HSE06+D3 gives tetragonal CHN (at 2 GPa) an average volume per atom of 11.4 Å^3/atom.